An In atom (bonded to 5 O; 3.66 Å from the defect) at an O vacancy (charge +2; the missing O was bonded to 1 In and 3 Zn; nearest metals Zn at 2.2 Å, In at 2.2 Å, Zn at 2.4 Å, Zn at 2.5 Å and Zn at 3.3 Å) in InGaZnO₄ in the amorphous state was studied in HSE06 on r²SCAN geometries (remark: such values missed their lab check, which had only other elements; a learned potential made the glass; the sign means little, as η is near 1), where its ¹¹⁵In NMR quadrupolar coupling parameter C_Q equals -206 MHz.
An In atom (bonded to 6 O at 2.08 to 2.35 Å) in amorphous mixed oxide of indium, gallium and zinc in the atomic proportions 3:1:1 (pristine, quenched model 2) was studied in HSE06 on r²SCAN geometries (remark: such values missed their lab check, which had only other elements; a learned potential made the glass; the sign means little, as η is near 1), where its ¹¹⁵In NMR quadrupolar coupling parameter C_Q equals -220 MHz.
An In atom (bonded to 5 O; 3.44 Å from the defect) at an O vacancy holding one H (charge +1; as H on metal; the missing O was bonded to 3 In; nearest metals In at 2.1 Å, In at 2.3 Å, In at 2.5 Å, In at 3.1 Å and In at 3.2 Å) in a-InZnO (In:Zn = 5:1) was studied in DFT-r2SCAN (remark: such values missed their lab check, which had only other elements; a learned potential made the glass), where its ¹¹⁵In NMR quadrupolar coupling parameter C_Q equals -240 MHz and its EFG asymmetry parameter η equals 0.28.
Within DFT-r2SCAN, an In atom (bonded to 5 O; 3.79 Å from the defect) at an O vacancy holding one H (charge +1; as H on metal; the missing O was bonded to 2 In and 2 Ga; nearest metals Ga at 1.8 Å, Ga at 2.1 Å, In at 2.5 Å, In at 2.5 Å and Zn at 3.2 Å) in amorphous In-Ga-Zn oxide (In:Ga:Zn = 4:2:3) (remark: such values missed their lab check, which had only other elements; a learned potential made the glass) is found to have a ¹¹⁵In NMR quadrupolar coupling parameter C_Q of -153 MHz and an EFG asymmetry parameter η of 0.70.
An In atom (bonded to 5 O; 3.51 Å from the defect) at an O vacancy (charge 0; the missing O was bonded to 2 In, 1 Ga and 1 Zn; nearest metals Ga at 1.3 Å, In at 2.0 Å, In at 2.4 Å, Zn at 2.5 Å and In at 3.5 Å) in amorphous mixed oxide of indium, gallium and zinc in the atomic proportions 4:1:1 was studied in LAK on r²SCAN geometries (remark: such values missed their lab check, which had only other elements; a learned potential made the glass), where its ¹¹⁵In NMR quadrupolar coupling parameter C_Q equals -188 MHz.
An In atom (bonded to 6 O; 2.68 Å from the defect) at interstitial H (charge +1; as a hydroxyl; nearest metals Zn at 2.2 Å, Zn at 2.4 Å, Zn at 2.5 Å, In at 2.6 Å and In at 2.7 Å) in a-InZnO (In:Zn = 1:1) was studied in HSE06 on r²SCAN geometries (remark: such values missed their lab check, which had only other elements; a learned potential made the glass; includes a lasting rearrangement of the glass; the sign means little, as η is near 1), where its ¹¹⁵In NMR quadrupolar coupling parameter C_Q equals -137 MHz.
An In atom (bonded to 6 O; 3.15 Å from the defect) at an O vacancy (charge +2; the missing O was bonded to 3 In; nearest metals In at 1.9 Å, In at 2.3 Å, In at 2.4 Å, In at 3.1 Å and Ga at 3.2 Å) in amorphous In-Ga oxide (In:Ga = 1:1) was studied in HSE06 on r²SCAN geometries (remark: such values missed their lab check, which had only other elements; a learned potential made the glass), where its ¹¹⁵In NMR quadrupolar coupling parameter C_Q equals -213 MHz.